Task: estimate the HSE06 result for ordered Mg0.5Hg0.5SiP2 [No. 82].
Answer: theoretical smallest direct gap 2.243 eV

Task: estimate the HSE06 result for ordered In0.6Al0.4P0.6As0.4 [No. 160].
Answer: theoretical smallest direct gap 1.445 eV